compound; space group; case; functional; remark; result
AuWSbO6; P42/mnm; -; r2SCAN+U; -; "crystallographic density Dx 8.25 g/cm^3; decomposition energy (negative if stable) 52 meV/atom"
Ba4Sb2O; #107; -; r²SCAN; -; calculated band gap Eg 0.98 eV
Ba2CuH5; #40; -; HSE06; -; "calculated Eg^dir 3.21 eV; calculated band-gap energy (incl. SOC) 2.59 eV"
Al8F25; P-42m; (211) surface; r²SCAN; perhaps lowered by a distortion; surface energy per unit area 1.06 J m-2
Cu2B2O5; C2/m; (100) surface; r2SCAN+U+rVV10; -; surface energy per unit area 0.36 J m-2
CrRh2Se4; #12; -; r²SCAN; -; volume 19.3 Å^3/atom
Ba2NiPtO6; P-3; -; r2SCAN+U; -; "modulus of rigidity 32 GPa; elastic modulus 85 GPa"
Cs2W2O7; #14; -; HSE06; -; calculated band gap Eg 4.05 eV